Computed values

Bi3AsTe6 in R3m by HSE06+D3 -> net magnetic moment μ 0.00 Bohr magnetons per atom
hexagonal V₃₆Rh₁₇AlC₁₈ in #187 by r2SCAN meta-GGA -> net magnetic moment μ 0.00 Bohr magnetons per atom
tetragonal AgZn₂InS₄ in #82 by r2SCAN+rVV10 -> net magnetic moment μ 0.00 Bohr magnetons per atom
monoclinic CoAl₃₁Bi₁₆P₁₆ in #5 by r2SCAN+rVV10 (remark: the magnetic order is undecided) -> net magnetic moment μ 0.03 Bohr magnetons per atom
tetragonal HgP₂ in #96 by HSE06 hybrid DFT -> net magnetic moment μ 0.00 Bohr magnetons per atom
CaNi4C in P6/mmm by r2SCAN meta-GGA -> net magnetic moment μ 0.00 Bohr magnetons per atom
orthorhombic Ca₂VO₄Br in #57 by r2SCAN meta-GGA -> net magnetic moment μ 0.00 Bohr magnetons per atom
orthorhombic Cu₂NiTeO₆ in #24 by r2SCAN+U -> net magnetic moment μ 0.10 Bohr magnetons per atom